Compound & Symmetry & Case & Method & Remark & Substitution energy [eV] \\
\hline
benitoite-type BaSi$_4$O$_9$ & - & iridium incorporated on the silicon sublattice (Ir$_\text{Si}$) (4-fold site), on 1 of 8 sublattice sites & HSE06 & - & 8.82 \\
VPd$_2$Ag & P4/mmm & copper incorporated on the palladium sublattice (Cu$_\text{Pd}$), on 1 of 16 sublattice sites & MS-B86bl & doubtful: it includes the strain energy of another functional's geometry & 0.58 \\
MoW$_2$O$_8$ & Amm2 & vanadium incorporated on the tungsten sublattice (7-fold site), on 1 of 6 sublattice sites & SOGGA11 & - & -0.42 \\
famatinite Cu$_3$SbS$_4$ & I$\bar{4}$2m & lithium incorporated on the antimony sublattice (Li$_\text{Sb}$), on 1 of 4 sublattice sites & PBEsol & - & -0.54 \\
tetragonal Cr$_2$B & - & cobalt incorporated on the chromium sublattice (Co$_\text{Cr}$), on 1 of 16 sublattice sites & HSE06 & - & -0.01 \\
Mg2LaPt & Cmcm & In substituting for Mg, 1 in 12 & PBEsol & - & -0.47 \\
TiTaNb$_2$Co$_8$ & P3m1 & iron incorporated on the cobalt sublattice (Fe$_\text{Co}$) (site 4 of 4), on 1 of 24 sublattice sites & SevenNet-l3i5 (machine-learned potential) & - & -0.03 \\
AgTeO$_3$ & P2$_1$/m & arsenic incorporated on the tellurium sublattice (As$_\text{Te}$) (6-fold site), on 1 of 8 sublattice sites & PBEsol & - & -0.25 \\
sphalerite-type CdTe & - & palladium incorporated on the cadmium sublattice (Pd$_\text{Cd}$), on 1 of 16 sublattice sites & PET-OMat-S (machine-learned potential) & - & 1.38 \\
LaRu$_2$Ga$_2$B & P4/mmm & tin incorporated on the gallium sublattice (Sn$_\text{Ga}$), on 1 of 8 sublattice sites & optB88-vdW & doubtful: it includes the strain energy of another functional's geometry & 0.83 \\
NbCrP & P31m & arsenic incorporated on the phosphorus sublattice (As$_\text{P}$) (next to 6 Cr and 3 Nb), on 1 of 9 sublattice sites & r²SCAN+rVV10 & - & 1.17 \\
Zn$_2$SbNi$_3$O$_8$ & R$\bar{3}$m & gallium incorporated on the zinc sublattice (Ga$_\text{Zn}$), on 1 of 4 sublattice sites & HSE06 & not the ground state; doubtful: it includes the strain energy of another functional's geometry & -1.83 \\